First-principles data

Calculations on K3ErSi3O8(OH)2 in Pnma with DFT-r2SCAN yield a potassium 3p occupation number per atom of 6.0, a DOS-weighted average of E − E_VBM over occupied K 3p states of -11.35 eV, an erbium 5d occupation number per atom of 1.2, a DOS-weighted average of E − E_VBM over occupied Er 5d states of -2.30 eV, a hydrogen 1s occupation number per atom of 0.4 and a DOS-weighted average of E − E_VBM over occupied H 1s states of -6.24 eV.

With DFT-HSE06, we obtain for LiTaO3 in Cmcm a calculated E_g (direct) of 4.18 eV, a calculated SOC-corrected band gap of 4.12 eV and a calculated spin-orbit-corrected direct band-gap energy of 4.16 eV. When LiTaO3 (R3c) is measured, the smallest direct gap is 4.9 eV (298 K) and the band gap is 4.7 eV.

With DFT-r2SCAN, we obtain for BiTa2O6F in Imma an electron DOS effective mass of 0.66 m_e, a conduction band effective density of states N_c at room temperature of 1.3e+19 cm^-3, a splitting between the lowest and second-lowest conduction bands of 0.59 eV, an effective mass of a hole (m*_h) of 4.8 m_e, a density of states effective mass of holes of 8.4 m_e and a N_v at room temperature of 6.1e+20 cm^-3.

Calculations on pyroxmangite (MnSiO3) in P-1 with r2SCAN+U yield a conduction-band effective mass of 0.46 m_e.